First-principles data

## MoN (molybdenum mononitride) (#62), H interstitial (H$_{i}$), other low-energy H position, CN = 1 (N), 1.08 Å to the nearest regular N lattice site
r²SCAN results
H LVM energy (lowest of 3 modes, fixed host): 85 meV
intermediate ħω of the three localized H modes in a rigid host lattice: 106 meV
highest vibrational mode energy ħω of H (host atoms fixed): 328 meV

## W (tungsten) (#223), H interstitial (H$_{i}$), ground-state configuration, H adjacent to 4 W
r²SCAN results
H LVM energy (lowest of 3 modes, fixed host): 134 meV
intermediate ħω of the three localized H modes in a rigid host lattice: 170 meV
highest vibrational mode energy ħω of H (host atoms fixed): 170 meV

## Ti$_{2}$AlN (#194), H interstitial (H$_{i}$), preferred site before zero-point correction, H with 1 Al and 3 Ti as neighbors
r²SCAN results
H LVM energy (lowest of 3 modes, fixed host): 163 meV
intermediate ħω of the three localized H modes in a rigid host lattice: 163 meV
highest vibrational mode energy ħω of H (host atoms fixed): 187 meV

## TiSi$_{2}$ (titanium disilicide) (#63), H interstitial (H$_{i}$), ground-state configuration, H adjacent to 2 Si and 2 Ti
r²SCAN results
H LVM energy (lowest of 3 modes, fixed host): 103 meV
intermediate ħω of the three localized H modes in a rigid host lattice: 127 meV
highest vibrational mode energy ħω of H (host atoms fixed): 160 meV

## Pd (Fm-3m), interstitial H, another low site, H next to 6 Pd, 1.96 Å from the nearest ideal Pd site
r²SCAN results
remark: run without spin, though r2SCAN would give the crystal moments
H LVM energy (lowest of 3 modes, fixed host): 34 meV
intermediate ħω of the three localized H modes in a rigid host lattice: 34 meV
highest vibrational mode energy ħω of H (host atoms fixed): 34 meV